At the a hydrogen-like model (on r2SCAN+rVV10's band mass) level, the selenium vacancy in 1T-hafnium(IV) selenide (remark: a hydrogen-like estimate) shows a distance of the deepest anion-vacancy transition level from the closest band edge in HSE06 of 0.05 eV and a HSE06 donor ionization energy of 0.01 eV.

At the the study of a defect in HSE06 (with r2SCAN+rVV10's lattice and size correction) level, the sulfur vacancy in As₂SeS₂ (P2₁/c) shows a distance of the deepest anion-vacancy transition level from the closest band edge in HSE06 of 0.41 eV and a HSE06 donor ionization energy of 1.42 eV.

According to the study of a defect in HSE06 (on r2SCAN's structures), the oxygen vacancy in KNaPrNbO₅ (P4/nmm) (remark: 4f levels left out) has a distance of the deepest anion-vacancy transition level from the closest band edge in HSE06 of 1.03 eV and a HSE06 donor ionization energy of 1.01 eV.

According to the study of a defect in HSE06 (with r2SCAN's lattice and size correction), the oxygen vacancy in lutetium titanium oxide Lu₂TiO₅ (Cmcm) has a distance of the deepest anion-vacancy transition level from the closest band edge in HSE06 of 1.16 eV and a HSE06 donor ionization energy of 0.92 eV.